First-principles data

| Formula | System | Functional | Average distance from each atom to its closest neighbor [Å] | Film thickness measured between the outermost atomic centers [Å] | Closest atom–atom distance [Å] |
|---|---|---|---|---|---|
| hexagonal WSi2 | (0001) surface plane, thickness t = 6.6 Å | DFT (PBE) | 2.534 | 4.574 | 2.451 |